Computed values

compound, space group, system, theory, result
OZr2, P-3m1, "C_O, site fraction 1/9", DFT-r2SCAN, substitution energy 3.32 eV
GaMg2PtSr, I4mm, "(1 0 0) face, slab thickness = 4.4 Å", DFT-HSE06, computed band gap 0.00 eV
Se4Ti5, I4/m, "Cd_Ti (7-fold site), site fraction 1/15", DFT-r2SCAN, substitution energy 2.41 eV
PdRhSe3, R-3, "(10-10) face, slab thickness = 3.7 Å", DFT-r2SCAN, mean distance to the nearest neighbour 2.369 Å; distance between the film's outermost nuclei 2.378 Å; shortest distance between two atoms 2.301 Å